DFT results

Calculations on intermetallic Mn₃FeNi₁₂ (P4/mmm) with SevenNet-l3i5 (machine-learned potential) yield an elastic constant C44 of 101.5 GPa.
Calculations on antifluorite lithium telluride (Fm3̄m) with DFT (PBE) yield an elastic constant C44 of 20.93 GPa, an isotropic Poisson ratio (VRH) of 0.213, a longitudinal sound speed in the polycrystalline material of 3.874 km/s, a v_t (polycrystal) of 2.340 km/s and a θ_D^el of 270.6 K.
With PET-OMat-S (machine-learned potential), we obtain for Mg2TeSe (P-6m2) an elastic constant C44 of 16.47 GPa, an isotropic Poisson ratio (VRH) of 0.305, a longitudinal sound speed in the polycrystalline material of 4.332 km/s, a v_t (polycrystal) of 2.295 km/s and a θ_D^el of 265.2 K.
With SevenNet-l3i5 (machine-learned potential), we obtain for the indium scandium zinc oxide InScZnO₄ (R3m) an elastic constant C44 of 49.45 GPa, an isotropic Poisson ratio (VRH) of 0.339, a longitudinal sound speed in the polycrystalline material of 6.281 km/s, a v_t (polycrystal) of 3.101 km/s and a θ_D^el of 439.7 K.